harmonic transition-state theory on optB88-vdW//rev-vdW-DF2 predicts that the H-transfer step from adsorbed CHCOH to the Ir(100) surface, CHCOH* → CCOH* + H* (remark: the same calculation in rev-vdW-DF2 missed its lab check on barriers) has a log10 of the forward rate constant in s⁻¹ (200 °C) of 2.2, a log10 of the forward rate constant in s⁻¹ (300 °C) of 4.2, a log10 of the forward rate constant in s⁻¹ (400 °C) of 5.6, a log10 of the backward rate constant in s⁻¹ (300 °C, per site at unit coverages) of 6.6 and a log10 of the reaction probability per collision from the gas (300 °C) of 0.0.
harmonic transition-state theory on RPBE//rev-vdW-DF2 gives the surface reaction SiI3CH3_ads → CH3_ads + SiI3_ads at the Si/Ti-terminated (0001) surface of Ti5Si3 (remark: the program warned about an electronic state; it probably has a faster way to split; only an estimate, as no saddle converged; further bonds break past the saddle) a log10 of the forward rate constant in s⁻¹ (200 °C) of 5.5, a log10 of the forward rate constant in s⁻¹ (300 °C) of 7.0, a log10 of the forward rate constant in s⁻¹ (400 °C) of 8.0, a log10 of the backward rate constant in s⁻¹ (300 °C, per site at unit coverages) of -10.2 and a log10 of the reaction probability per collision from the gas (300 °C) of -7.7.